Calculated properties

SrPdRhGe2 (space group I-4m2) by DFT (LDA) -> formation energy -0.76 eV per atom
LiAgGa2S4 (space group I-42m) by LAK -> formation energy -1.00 eV per atom
Cu2AlGaCl8 (space group C2) by DFT-r2SCAN -> formation energy -1.26 eV per atom
HfTiGe2Te2 (space group P4mm) by DFT-HSE06 -> formation energy -0.70 eV per atom
Sc2InBN4 (space group Pm) by SevenNet-l3i5 (machine-learned potential) -> formation energy -0.81 eV per atom
SrBe2P2 (space group P-3m1) by DFT-r2SCAN -> formation energy -0.79 eV per atom
MgCd3SeTe3 (space group Pm) by DFT-HSE06 -> formation energy -0.75 eV per atom
RbKSn2Sb2 (space group P4mm) by vdW-DF2 -> formation energy -0.28 eV per atom
Sn7S2Se2Te3 (space group C2/m) by DFT-r2SCAN -> formation energy -0.33 eV per atom
In3AlP2As2 (space group R3m) by DFT-HSE06 (remark: doubtful: it includes the strain energy of another functional's geometry) -> formation energy -0.41 eV per atom
K2Cd2SnTe4 (space group C2/m) by DFT-PBEsol -> formation energy -0.60 eV per atom
CdGa2SnAs4 (space group I-42m) by PET-MAD-S 1.6 (machine-learned potential) -> formation energy -0.30 eV per atom
KLiB2O4 (space group I-4) by DFT (LDA) (remark: doubtful: it includes the strain energy of another functional's geometry) -> formation energy -2.46 eV per atom
Au3AgCu2 (space group P4/mmm) by r²SCAN+rVV10 -> formation energy -0.06 eV per atom
Ti4GaSiC2 (space group P-6m2) by DFT-PBEsol -> formation energy -0.87 eV per atom
In2AlGa3Sb6 (space group P1) by DFT-r2SCAN -> formation energy -0.24 eV per atom